DFT results

An F atom (bonded to Al of the surface) of reacted SiF4 (split into F3Si (on Al, F and O) and F (on Al)) on a-Al2O3 (7.2 F/nm²) (surface coverage 0.90 nm⁻²) was studied in r2SCAN+rVV10 (remark: one small patch, and a learned potential made the glass; the surface is metastable, as it has a lower form; other products may be lower), where its r(F_ads–Al_surf) equals 1.64 Å and its vertical distance above the highest heavy atom of the adsorbate-free surface equals 0.9 Å.